Computed values

crystal & symmetry & case & theory & result \\
\hline
Cs7CdBC57 & Pm & wavelength: 633, thickness: 10 & r2SCAN & contrast of the reflectance between polarisations at 633 nm 52 points; redness a* less yellowness b* 43 \\
Na20Sr6P3 & P-3 & wavelength: 633, thickness: 10 & r2SCAN & contrast of the reflectance between polarisations at 633 nm 3 points \\